monolayer HfS2 on PtTe / r2SCAN+rVV10 / ideal work of separation (unrelaxed) 0.283 J/m^2 / interface distance d 3.391 Å / contact work function 4.792 eV / E$_{vac}$(with sheet) − E$_{vac}$(without sheet) 0.370 eV
Mo (110)/single-layer phosphorene contact / r2SCAN+rVV10 (remark: the sheet didn't stay whole) / ideal work of separation (unrelaxed) 4.729 J/m^2 / interface distance d 1.984 Å / contact work function 4.646 eV / E$_{vac}$(with sheet) − E$_{vac}$(without sheet) -0.235 eV